r2SCAN+D3(BJ) run on cubic CaSiF6 (Fm-3m), neutral vacancy on the Si sublattice, 32-atom host supercell finished: calculated largest energy gap near the Fermi level = 7.266 eV, calculated E_LUMO − E_HOMO = 0.000 eV
HSEsol run on hexagonal ErAl3C3 (P6_3/mmc) finished: average DOS within approximately ±0.4 eV of the Fermi level = 0.007 states/eV per atom, largest single-site spin moment (m_max) = 2.992 Bohr magnetons
SOGGA run on orthorhombic ZrTiAu2In4 (Cmmm) finished: average DOS within approximately ±0.4 eV of the Fermi level = 0.471 states/eV per atom, formation energy referenced to the P4/mmm phases of TiAuIn2 and ZrAuIn2 = 5.489 meV atom⁻¹
DFT (PBEsol) run on orthorhombic Cr2B(010), 3.6 Å thin film finished: electron work function = 4.2 eV; vs measured: Cr2B (Fddd): work function 2.46 eV (extrapolated to 0 K from linear high-temperature dependence)
r2SCAN+SOC run on monoclinic CdHg6Te7 (Cm), Te-site As (site 6 of 7), 1 in every 21 substituted (remark: doubtful: it includes the strain energy of another functional's geometry) finished: substitution energy E_sub = 0.8 eV
DFT (r2SCAN) run on tetragonal Mn2Al(110) (I4/mmm), 9.7 Å thin film finished: average DOS within approximately ±0.2 eV of the Fermi level = 0.821 states/eV per atom
DFT (PBEsol) run on hexagonal Ni3C (P6_322), Ni-site Pd, 1 in every 18 substituted finished: average DOS within approximately ±0.4 eV of the Fermi level = 0.673 states/eV per atom
WC run on Ga2AlN3 (P-4m2), neutral Ga vacancy (site 3 of 3), 48-atom cell, from the pure elements (remark: doubtful: it includes the strain energy of another functional's geometry) finished: formation energy = 7.5 eV
DFT (r2SCAN) run on InGa3Se3S, 2D form finished: E_vac − E_CBM = 3.9 eV
HSEsol+SOC run on PbSn5Se6 (C2/m), (010) surface, 19.0 Å film (remark: doubtful: it includes the strain energy of another functional's geometry) finished: surface formation energy = 0.4 J/m²
DFT (PBEsol) run on V4N3 (I4/mmm), (100) surface, 10.1 Å film finished: surface formation energy = 1.5 J/m²
r2SCAN+rVV10 run on monoclinic W2SnS5Te (Cm), 2D form, number of layers: 1 (remark: doubtful) finished: E_vac − E_VBM = 6.0 eV
hybrid DFT (HSE06) run on Ti3Nb3GeSi2 (P-62m), (10-10) surface, 11.8 Å film finished: calculated electronic band gap = 0.0 eV
rVV10 run on orthorhombic GeO (Imm2), 2D form, N = 4 layers finished: orientationally averaged effective hole mass (harmonic average) = 2.211 mₑ
hybrid DFT (HSE06) run on IrPd3Ge2Si2 (Pm), Sn substituting for Ge (site 1 of 2), 1 in 8 finished: average DOS within approximately ±0.4 eV of the Fermi level = 0.196 states/eV per atom
PET-OMAD-S (machine-learned potential) run on tetragonal MgIn2Ga9 (P4/mmm), neutral vacancy on the Ga sublattice (site 1 of 4), 24-atom simulation cell, with respect to the elemental phases finished: formation energy = 0.4 eV
rMGGAC run on rhombohedral PdTe (R3m), Te-site Bi, Bi doping level: 16.7% finished: average DOS within approximately ±0.4 eV of the Fermi level = 0.363 states/eV per atom
hybrid DFT (HSE06) run on Co3Pt4Ni2, film with its surfaces parallel to the (100) planes, thickness ≈ 8 Å, indices referred to the ordered cell, Pd substituted for the outermost Pt finished: net magnetization = 1.1 μB/atom
DFT (PBEsol) run on trigonal PuNiGa (P31m), Pu-site Ca, 1 in every 9 substituted (remark: not the ground state) finished: lattice parameter a = 6.663 Å, c-axis lattice parameter = 3.969 Å, ⟨d⟩ from the doped site to its 15 NNs = 3.107 Å, volume change per atom = 0.420 %
HISS run on rhombohedral Zr3N4(11-20) (R-3m), 6.8 Å thin film finished: E_vac − E_CBM = 1.9 eV
HSEsol run on monoclinic CaTiF6 (C2/m) finished: calculated electronic band gap = 7.1 eV
DFT (r2SCAN) run on orthorhombic Ga5As3Te3 (Pmm2), neutral vacancy on the Te sublattice (3-fold site), 66-atom host supercell finished: average DOS within approximately ±0.4 eV of the Fermi level = 0.088 states/eV per atom
hybrid DFT (HSE06) run on hexagonal Sr3BSbO3 (P6_3/mmc), Sb-site Se, 1 in every 6 substituted (remark: doubtful: the k-points may have missed a band edge, or a crossing of bands) finished: calculated E_LUMO − E_HOMO = 0.044 eV
DFT (PBEsol) run on tetragonal CaZn2AlSi(100) (I-4m2), 10.0 Å thin film finished: electron work function = 3.8 eV
DFT (r2SCAN) run on tetragonal Pt4Au5 (I4/mmm), neutral vacancy on the Au sublattice (next to 6 Au and 6 Pt), 27-atom host supercell finished: average DOS within approximately ±0.4 eV of the Fermi level = 0.813 states/eV per atom
AM05 run on triclinic ordered Mg0.5Cd0.5Te (P1), Cd-site Ga (site 1 of 2), 1 in every 8 substituted (remark: doubtful: it includes the strain energy of another functional's geometry) finished: substitution energy E_sub = 0.7 eV
hybrid DFT (HSE06) run on V3PdCu (I4mm), (110) surface, 4.2 Å film finished: electron work function = 4.3 eV
hybrid DFT (HSE06) run on tetragonal PtPdSn4 (P4/mmm), neutral Sn on the Pt site, 24-atom host supercell finished: average DOS within approximately ±0.4 eV of the Fermi level = 0.349 states/eV per atom
N12 run on orthorhombic In3Ga3As4Sb2 (Pmm2), neutral vacancy on the In sublattice (site 2 of 3), 24-atom simulation cell, with respect to the elemental phases (remark: doubtful: it includes the strain energy of another functional's geometry) finished: formation energy = 2.0 eV
DFT (PBEsol) run on LaY3Cu4S4Te4 (P1) finished: vL (polycrystal) = 4.348 km/s, aggregate shear-wave velocity VS = 2.366 km/s, Debye temperature derived from elastic moduli = 283.8 K
DFT (r2SCAN) run on triclinic Cs3Te2Se2 (P-1) finished: average DOS within approximately ±0.2 eV of the Fermi level = 0.163 states/eV per atom
DFT (r2SCAN) run on KNa2Ag3P2 (R-3m), neutral Na vacancy, 32-atom cell, from the pure elements finished: formation energy = 1.9 eV